Calculated properties

Crystal  Functional  Remark  Result
SiO2–CaO–ZnO–ZrO2 glass (63 mol% SiO2, 14 mol% CaO, 12 mol% ZnO, 11 mol% ZrO2)  r2SCAN+rVV10  a learned potential made the glass; this method failed its lab check; its conductivities tend to be low  k_AF (T = 100 K) 0.404 W/(m K); k_AF (T = 150 K) 0.538 W/(m K); k_AF (T = 200 K) 0.628 W/(m K); k_AF (T = 250 K) 0.691 W/(m K); k_AF (T = 400 K) 0.803 W/(m K); k_AF (T = 500 K) 0.843 W/(m K)
Ta2O5–ZrO2 glass (85.2 mol% Ta2O5, 14.8 mol% ZrO2)  r2SCAN+rVV10  a learned potential made the glass; this method failed its lab check; its conductivities tend to be low  k_AF (T = 600 K) 0.820 W/(m K)
amorphous Ta52Ba19La17Ge12 oxide  r2SCAN+rVV10  a learned potential made the glass; this method failed its lab check; its conductivities tend to be low  k_AF (T = 100 K) 0.338 W/(m K); k_AF (T = 150 K) 0.435 W/(m K); k_AF (T = 200 K) 0.503 W/(m K); k_AF (T = 250 K) 0.553 W/(m K); k_AF (T = 400 K) 0.636 W/(m K); k_AF (T = 500 K) 0.662 W/(m K)
HfO2–WO3 glass (60 mol% HfO2, 40 mol% WO3)  r2SCAN+rVV10  a learned potential made the glass; the cells have voids; this method failed its lab check; its conductivities tend to be low  k_AF (T = 100 K) 0.299 W/(m K); k_AF (T = 150 K) 0.395 W/(m K); k_AF (T = 200 K) 0.465 W/(m K); k_AF (T = 250 K) 0.518 W/(m K); k_AF (T = 400 K) 0.611 W/(m K); k_AF (T = 500 K) 0.643 W/(m K)
Al2O3–BaO–B2O3 glass (40.7 mol% Al2O3, 51.9 mol% BaO, 7.4 mol% B2O3)  r2SCAN+rVV10  a learned potential made the glass; this method failed its lab check; its conductivities tend to be low  k_AF (T = 600 K) 0.706 W/(m K)
HfO2–SiO2–Al2O3 glass (45.2 mol% HfO2, 41.8 mol% SiO2, 13 mol% Al2O3)  r2SCAN+rVV10  a learned potential made the glass; this method failed its lab check; its conductivities tend to be low  k_AF (T = 600 K) 0.884 W/(m K)
amorphous Al62Y21Hf17 oxide  r2SCAN+rVV10  a learned potential made the glass; this method failed its lab check; its conductivities tend to be low  k_AF (T = 100 K) 0.422 W/(m K); k_AF (T = 150 K) 0.628 W/(m K); k_AF (T = 200 K) 0.787 W/(m K); k_AF (T = 250 K) 0.905 W/(m K); k_AF (T = 400 K) 1.10 W/(m K); k_AF (T = 500 K) 1.17 W/(m K)
In2O3–HfO2 glass (53.8 mol% In2O3, 46.2 mol% HfO2)  r2SCAN+rVV10  a learned potential made the glass; this method failed its lab check; its conductivities tend to be low  k_AF (T = 100 K) 0.435 W/(m K); k_AF (T = 150 K) 0.578 W/(m K); k_AF (T = 200 K) 0.679 W/(m K); k_AF (T = 250 K) 0.750 W/(m K); k_AF (T = 400 K) 0.858 W/(m K); k_AF (T = 500 K) 0.890 W/(m K)